Task: estimate the DFT-r2SCAN result for CGeSi8 (space group R3m, No. 160).
Answer: ΘD (elastic) 608.1 K

Task: estimate the DFT (LDA) result for AsLa4SnTe2 (space group P2/m, No. 10).
Answer: N(E) within ~0.2 eV of EF 0.341 states/eV per atom